First-principles data

At the r²SCAN level, CaPd₂Si₂ (I4/mmm, #139) shows an absolute reflectance anisotropy between polarizations at 800 nm of 10 points and a plasma frequency anisotropy ωp,mid/ωp,max along the principal axes of 0.94. According to GGA-PBEsol, NaHg (Pmma, #51) (wavelength: 800, thickness: 10) has an absolute reflectance anisotropy between polarizations at 800 nm of 38 points. According to r²SCAN, Sr₃MnN₃ (P6₃/m, #176) (wavelength: 800, thickness: 10) has an absolute reflectance anisotropy between polarizations at 800 nm of 6 points.